Within r2SCAN+rVV10//rev-vdW-DF2, the OH adsorbate layer on the mixed Mo–N termination of β-Mo2N(001) (A = 1.08 nm²) (remark: not checked against measurements) is found to have an average formation energy per adsorbate at a coverage of 0.9 nm⁻², relative to gas-phase H2O and H2 of -1.10 eV, an average formation energy per adsorbate at a coverage of 3.7 nm⁻², relative to gas-phase H2O and H2 of -1.34 eV, an average formation energy per adsorbate at a coverage of 5.6 nm⁻², relative to gas-phase H2O and H2 of -1.31 eV, an average formation energy per adsorbate at a coverage of 7.4 nm⁻², relative to gas-phase H2O and H2 of -1.29 eV, an average formation energy per adsorbate at a coverage of 9.3 nm⁻², relative to gas-phase H2O and H2 of -1.28 eV and an average formation energy per adsorbate at a coverage of 11.1 nm⁻², relative to gas-phase H2O and H2 of -1.22 eV.
Within rev-vdW-DF2, an adlayer of SiH3 on Mo(321) (1.11 nm² cell) (remark: at best metastable in rev-vdW-DF2) is found to have an average formation energy per adsorbate at a coverage of 3.6 nm⁻², relative to gas-phase SiH4 and H2 of -2.30 eV, an average formation energy per adsorbate at a coverage of 4.5 nm⁻², relative to gas-phase SiH4 and H2 of -2.25 eV, an average formation energy per adsorbate at a coverage of 5.4 nm⁻², relative to gas-phase SiH4 and H2 of -2.19 eV and an average formation energy per adsorbate at a coverage of 6.3 nm⁻², relative to gas-phase SiH4 and H2 of -2.08 eV.
Within r2SCAN+rVV10//rev-vdW-DF2, the OH adlayer on the Mo/Si-terminated (110) surface of tetragonal MoSi2 (A = 1.25 nm²) (remark: not checked against measurements; at best metastable in rev-vdW-DF2; lies above a mixture of thinner and denser layers in rev-vdW-DF2) is found to have an average formation energy per adsorbate at a coverage of 12.0 nm⁻², relative to gas-phase H2O and H2 of -0.70 eV.
an adlayer of Cp on Si-terminated NbSi2(10-12) (A = 2.05 nm²) was studied in RPBE//rev-vdW-DF2 (remark: not checked against measurements; lies above a mixture of thinner and denser layers in rev-vdW-DF2), where its average formation energy per adsorbate at a coverage of 4.9 nm⁻², relative to gas-phase CH4 and H2 equals 7.60 eV.
atomic O adlayer on Si-terminated C54-TiSi2(111) (A = 1.36 nm²) was studied in RPBE//rev-vdW-DF2 (remark: not checked against measurements; the surface itself rearranges; lies above a mixture of thinner and denser layers in rev-vdW-DF2; may be far too high, as forms that rebuild the surface were set aside), where its E_form per adsorbate (mean, 15.4 nm⁻², O2(g) reference) equals -3.34 eV.
Within rev-vdW-DF2, a layer of I adatoms on the Al-terminated (110) face of gamma-phase TiAl (A = 1.37 nm²) (remark: not checked against measurements; the surface itself rearranges; at best metastable in rev-vdW-DF2; lies above a mixture of thinner and denser layers in rev-vdW-DF2) is found to have an E_form per adsorbate (mean, 5.8 nm⁻², I2(g) reference) of -1.47 eV.
Within r2SCAN+rVV10//rev-vdW-DF2, an adlayer of dmpd on Ru(10-15) (1.35 nm² cell, dmpd: 2,4-dimethylpentadienyl) (remark: not checked against measurements) is found to have an average formation energy per adsorbate at a coverage of 0.7 nm⁻², relative to gas-phase CH4 and H2 of 3.47 eV, an average formation energy per adsorbate at a coverage of 1.5 nm⁻², relative to gas-phase CH4 and H2 of 3.72 eV, an average formation energy per adsorbate at a coverage of 2.2 nm⁻², relative to gas-phase CH4 and H2 of 4.70 eV and an average formation energy per adsorbate at a coverage of 3.0 nm⁻², relative to gas-phase CH4 and H2 of 5.34 eV.
Within r2SCAN+rVV10//rev-vdW-DF2, a layer of (CH3)3CN adsorbed on the nitrogen-terminated (10-11) face of epsilon-TaN (A = 1.96 nm²) (remark: not checked against measurements; a forced packing, past saturation) is found to have an adlayer energy of formation normalized per adsorbate, 4.1 adsorbates per nm², reference gases CH4, NH3 and H2 of 1.76 eV.
Within optB88-vdW//rev-vdW-DF2, an adlayer of Al(CH3) on Al/Co-terminated CoAl(110) (0.91 nm² cell) (remark: not checked against measurements; a forced packing, past saturation) is found to have an E_f per adsorbate at 9.9 nm⁻² (average, referenced to Al(s), CH4(g) and H2(g)) of -0.46 eV.
Within r2SCAN+rVV10//rev-vdW-DF2, an adlayer of BH on W(110) (1.14 nm² cell) (remark: lies above a mixture of thinner and denser layers in rev-vdW-DF2) is found to have an average formation energy per adsorbate at a coverage of 2.6 nm⁻², relative to gas-phase BH3 and H2 of -2.28 eV and an average formation energy per adsorbate at a coverage of 10.5 nm⁻², relative to gas-phase BH3 and H2 of -2.16 eV.
Within rev-vdW-DF2, CN adlayer on the Al/Ni-terminated NiAl(110) surface (A = 0.94 nm²) (remark: not checked against measurements) is found to have an adlayer energy of formation normalized per adsorbate, 1.1 adsorbates per nm², reference gases CH4, NH3 and H2 of 2.27 eV, an adlayer energy of formation normalized per adsorbate, 3.2 adsorbates per nm², reference gases CH4, NH3 and H2 of 2.35 eV, an adlayer energy of formation normalized per adsorbate, 4.3 adsorbates per nm², reference gases CH4, NH3 and H2 of 2.34 eV, an adlayer energy of formation normalized per adsorbate, 6.4 adsorbates per nm², reference gases CH4, NH3 and H2 of 2.38 eV, an adlayer energy of formation normalized per adsorbate, 8.5 adsorbates per nm², reference gases CH4, NH3 and H2 of 2.56 eV and an adlayer energy of formation normalized per adsorbate, 9.6 adsorbates per nm², reference gases CH4, NH3 and H2 of 2.68 eV.
Within optB88-vdW//rev-vdW-DF2, an adlayer of Cp on Ni/Si-terminated NiSi(010) (axes b < a < c) (1.73 nm² cell) (remark: not checked against measurements; a forced packing, past saturation) is found to have an average formation energy per adsorbate at a coverage of 5.2 nm⁻², relative to gas-phase CH4 and H2 of 5.75 eV.
layer of I adatoms on the (110) surface of CoSi2 with mixed Co-Si termination (A = 1.21 nm²) was studied in r2SCAN+rVV10//rev-vdW-DF2 (remark: not checked against measurements), where its E_form per adsorbate (mean, 5.8 nm⁻², I2(g) reference) equals -1.67 eV, its E_form per adsorbate (mean, 6.6 nm⁻², I2(g) reference) equals -1.58 eV and its E_form per adsorbate (mean, 7.4 nm⁻², I2(g) reference) equals -1.49 eV.
Within r2SCAN+rVV10//rev-vdW-DF2, Rh(111) bearing an EtCp adlayer (A = 1.57 nm²) (remark: not checked against measurements; the slab's lower magnetic state isn't used) is found to have an average formation energy per adsorbate at a coverage of 0.6 nm⁻², relative to gas-phase CH4 and H2 of 5.05 eV, an average formation energy per adsorbate at a coverage of 1.3 nm⁻², relative to gas-phase CH4 and H2 of 5.13 eV, an average formation energy per adsorbate at a coverage of 1.9 nm⁻², relative to gas-phase CH4 and H2 of 5.19 eV, an average formation energy per adsorbate at a coverage of 2.5 nm⁻², relative to gas-phase CH4 and H2 of 5.30 eV and an average formation energy per adsorbate at a coverage of 3.2 nm⁻², relative to gas-phase CH4 and H2 of 5.97 eV.
C2H5-covered Ni(111) (A = 0.85 nm²) was studied in rev-vdW-DF2 (remark: not checked against measurements), where its average formation energy per adsorbate at a coverage of 8.3 nm⁻², relative to gas-phase CH4 and H2 equals 1.57 eV.
an adlayer of RuCp on Ru/Si-terminated CsCl-type RuSi(110) (A = 0.97 nm²) was studied in RPBE//rev-vdW-DF2 (remark: not checked against measurements; at best metastable in rev-vdW-DF2; a forced packing, past saturation), where its E_f per adsorbate at 5.1 nm⁻² (average, referenced to Ru(s), CH4(g) and H2(g)) equals 8.36 eV.
Al-terminated θ-CuAl2(001) with an adlayer of I atoms (A = 1.46 nm²) was studied in optB88-vdW//rev-vdW-DF2 (remark: not checked against measurements), where its E_form per adsorbate (mean, 0.7 nm⁻², I2(g) reference) equals -1.78 eV, its E_form per adsorbate (mean, 1.4 nm⁻², I2(g) reference) equals -1.78 eV, its E_form per adsorbate (mean, 2.7 nm⁻², I2(g) reference) equals -1.77 eV, its E_form per adsorbate (mean, 4.1 nm⁻², I2(g) reference) equals -1.77 eV, its E_form per adsorbate (mean, 4.8 nm⁻², I2(g) reference) equals -1.75 eV and its E_form per adsorbate (mean, 5.5 nm⁻², I2(g) reference) equals -1.72 eV.
an adlayer of acac on Al-terminated RuAl(100) (1.61 nm² cell, acac: acetylacetonate) was studied in r2SCAN+rVV10//rev-vdW-DF2 (remark: not checked against measurements), where its adlayer energy of formation normalized per adsorbate, 0.6 adsorbates per nm², reference gases CH4, H2O and H2 equals 3.67 eV, its adlayer energy of formation normalized per adsorbate, 2.5 adsorbates per nm², reference gases CH4, H2O and H2 equals 3.41 eV, its adlayer energy of formation normalized per adsorbate, 3.1 adsorbates per nm², reference gases CH4, H2O and H2 equals 3.49 eV, its adlayer energy of formation normalized per adsorbate, 3.7 adsorbates per nm², reference gases CH4, H2O and H2 equals 3.78 eV and its adlayer energy of formation normalized per adsorbate, 5.0 adsorbates per nm², reference gases CH4, H2O and H2 equals 4.48 eV.
Within RPBE//rev-vdW-DF2, an adlayer of Cp on Ni-terminated δ-Ni2Si(100) (axes b < a < c) (A = 1.57 nm²) (remark: not checked against measurements) is found to have an average formation energy per adsorbate at a coverage of 4.5 nm⁻², relative to gas-phase CH4 and H2 of 7.29 eV.
Within r2SCAN+rVV10//rev-vdW-DF2, CN-covered Ir(111) (A = 1.03 nm²) is found to have an adlayer energy of formation normalized per adsorbate, 9.7 adsorbates per nm², reference gases CH4, NH3 and H2 of 3.09 eV, an adlayer energy of formation normalized per adsorbate, 10.7 adsorbates per nm², reference gases CH4, NH3 and H2 of 3.19 eV, an adlayer energy of formation normalized per adsorbate, 11.6 adsorbates per nm², reference gases CH4, NH3 and H2 of 3.28 eV and an adlayer energy of formation normalized per adsorbate, 15.5 adsorbates per nm², reference gases CH4, NH3 and H2 of 3.73 eV.
Within optB88-vdW//rev-vdW-DF2, a SiH3 adlayer on the Si-terminated IrSi(011) surface (axes b < a < c) (A = 1.57 nm²) (remark: not checked against measurements; at best metastable in rev-vdW-DF2) is found to have an average formation energy per adsorbate at a coverage of 0.6 nm⁻², relative to gas-phase SiH4 and H2 of -1.28 eV, an average formation energy per adsorbate at a coverage of 5.7 nm⁻², relative to gas-phase SiH4 and H2 of -1.02 eV and an average formation energy per adsorbate at a coverage of 6.4 nm⁻², relative to gas-phase SiH4 and H2 of -0.93 eV.
Within rev-vdW-DF2, a CH2CHCH2 adlayer on the Si-terminated PtSi(011) surface (axes b < a < c) (A = 1.58 nm²) (remark: not checked against measurements; the surface itself rearranges; a forced packing, past saturation) is found to have an average formation energy per adsorbate at a coverage of 8.2 nm⁻², relative to gas-phase CH4 and H2 of 3.15 eV and an average formation energy per adsorbate at a coverage of 8.9 nm⁻², relative to gas-phase CH4 and H2 of 3.41 eV.
N(CH3)2 adlayer on Si-terminated Mo3Si(110) (A = 1.35 nm²) was studied in r2SCAN+rVV10//rev-vdW-DF2 (remark: not checked against measurements; a forced packing, past saturation), where its adlayer energy of formation normalized per adsorbate, 6.7 adsorbates per nm², reference gases CH4, NH3 and H2 equals 2.13 eV and its adlayer energy of formation normalized per adsorbate, 7.4 adsorbates per nm², reference gases CH4, NH3 and H2 equals 2.51 eV.
Within rev-vdW-DF2, CH3C adlayer on the Si/Ti-terminated Ti5Si3(0001) surface (A = 1.44 nm²) (remark: not checked against measurements; the program warned about an electronic state) is found to have an average formation energy per adsorbate at a coverage of 0.7 nm⁻², relative to gas-phase CH4 and H2 of 0.68 eV, an average formation energy per adsorbate at a coverage of 2.8 nm⁻², relative to gas-phase CH4 and H2 of 0.94 eV, an average formation energy per adsorbate at a coverage of 5.6 nm⁻², relative to gas-phase CH4 and H2 of 1.35 eV, an average formation energy per adsorbate at a coverage of 6.9 nm⁻², relative to gas-phase CH4 and H2 of 1.50 eV, an average formation energy per adsorbate at a coverage of 8.3 nm⁻², relative to gas-phase CH4 and H2 of 1.64 eV and an average formation energy per adsorbate at a coverage of 9.0 nm⁻², relative to gas-phase CH4 and H2 of 1.81 eV.
atomic oxygen adsorbed as a layer on Al-terminated Al3Ta(110) (A = 1.4 nm²) was studied in RPBE//rev-vdW-DF2 (remark: not checked against measurements; lies above a mixture of thinner and denser layers in rev-vdW-DF2), where its E_form per adsorbate (mean, 4.3 nm⁻², O2(g) reference) equals -3.54 eV, its E_form per adsorbate (mean, 8.6 nm⁻², O2(g) reference) equals -3.50 eV and its E_form per adsorbate (mean, 10.8 nm⁻², O2(g) reference) equals -3.51 eV.
platinum (111) substrate carrying an adsorbed layer of atomic boron (A = 1.29 nm²) was studied in r2SCAN+rVV10//rev-vdW-DF2 (remark: the surface itself rearranges; lies above a mixture of thinner and denser layers in rev-vdW-DF2; may be far too high, as forms that rebuild the surface were set aside), where its average formation energy per adsorbate at a coverage of 11.7 nm⁻², relative to gas-phase BH3 and H2 equals -1.53 eV and its average formation energy per adsorbate at a coverage of 16.3 nm⁻², relative to gas-phase BH3 and H2 equals -1.33 eV.
Within rev-vdW-DF2, an adlayer of N(CH3)2 on Si-terminated Mo5Si3(110) (1.01 nm² cell) (remark: not checked against measurements; a forced packing, past saturation) is found to have an adlayer energy of formation normalized per adsorbate, 7.0 adsorbates per nm², reference gases CH4, NH3 and H2 of 2.04 eV.
Within r2SCAN+rVV10//rev-vdW-DF2, atomic oxygen adsorbed as a layer on Si-terminated NiSi2(111) (A = 1.15 nm²) (remark: not checked against measurements; lies above a mixture of thinner and denser layers in rev-vdW-DF2) is found to have an E_form per adsorbate (mean, 2.6 nm⁻², O2(g) reference) of -2.57 eV.
Within r2SCAN+rVV10//rev-vdW-DF2, an adlayer of CH3O on Cu(111) (0.9 nm² cell) (remark: a forced packing, past saturation) is found to have an adlayer energy of formation normalized per adsorbate, 12.2 adsorbates per nm², reference gases CH4, H2O and H2 of 1.75 eV.